## rhombohedral Al4Ir2NiY (R-3m, rhombohedral)
r2SCAN meta-GGA results
wavelength (dip in reflectance): 410 nm
reflectance (dip in reflectance): 38 %

## Ca2Al (Pnma)
r2SCAN meta-GGA results
interband ε2 (3 eV): 5.0
interband ε2 (5 eV): 3.6

## tetragonal Pt3CaP (P4mm, tetragonal)
r2SCAN meta-GGA results
theoretical band gap with spin-orbit coupling: 0.00 eV
experimental value: Pt3CaP (antiperovskite-based tetragonal, P4/nmm): band gap = 0 eV (a metal, no gap)

## triclinic Nb2CrSe6 (P-1, triclinic)
r2SCAN+rVV10 results
magnetic moment: 0.00 μB/atom

## tetragonal PtPd2Rh (P4/mmm, tetragonal)
r2SCAN meta-GGA results
mean Bader charge (Rh): 0.17 e
mean Bader charge (Pd): 0.05 e
mean Bader charge (Pt): -0.27 e

## orthorhombic In4Co2Hf5 (Pbam, orthorhombic)
r2SCAN meta-GGA results
electrons per atom (filled shells, In 5p): 2.4
band centre from the Fermi level (filled shells, In 5p): -3.25 eV

## C11H14BrNO3S (P-1)
r2SCAN+rVV10 results
formation energy: -0.25 eV/atom

## NaAgInF6 (P42nm)
r2SCAN meta-GGA results
mean Bader basin volume (Na): 8.0 Å³
mean Bader basin volume (Ag): 15.5 Å³
mean Bader basin volume (In): 11.4 Å³
mean Bader basin volume (F): 15.6 Å³

## orthorhombic Sn3Mg2Ca (Cmmm, orthorhombic)
r2SCAN meta-GGA results
absorption of a small sphere in water (400 to 700 nm): 14 μm²/μm³
absorption of a small sphere in water (700 to 1350 nm): 3.6 μm²/μm³

## triclinic K2CoN2O4Cl2 (P-1, triclinic)
r2SCAN+U results
distance to the next valence band of its spin: 0.58 eV

## rhombohedral Cr8Mn3AgS16 (R3m, rhombohedral)
r2SCAN meta-GGA results
electrons per atom (filled shells, Ag 4d): 9.7
band centre from the Fermi level (filled shells, Ag 4d): -3.60 eV
electrons per atom (filled shells, Mn 3d): 5.2
band centre from the Fermi level (filled shells, Mn 3d): -3.17 eV
electrons per atom (filled shells, Cr 3d): 4.7
band centre from the Fermi level (filled shells, Cr 3d): -2.31 eV

## Cs2NaAcI6 (Fm-3m)
r2SCAN+rVV10 results
volume: 49.2 Å³/atom

## tetragonal AuRhV3 (I4mm, tetragonal)
r2SCAN with spin–orbit coupling results
orbital moments (spins along c, Rh): 0.000 μB
orbital moments (spins along [1 −1 0], Rh): -0.003 μB

## orthorhombic Al4CaSe7 (Pmn21, orthorhombic)
HSE06 hybrid DFT results
theoretical band gap: 3.56 eV

## monoclinic Zr4EuSr3O12 (Pm, monoclinic)
r2SCAN shifted to the HSE06 gap results
theoretical onset above band gap: 0.11 eV
onset of direct absorption at 10 per μm: 6.27 eV
direct absorption at 589 nm: 2.0 per μm
efficiency of an ideal solar cell 0.5 μm thick by direct absorption: 20.2 %

## trigonal Ag3CsSeS (P3m1, trigonal)
r2SCAN+rVV10 results
shear modulus: 8.6 GPa
Young's modulus: 21.6 GPa
Poisson ratio: 0.25
density: 5.21 g/cm³
hydrostatic bulk modulus: 10.3 GPa
universal anisotropy index: 7.0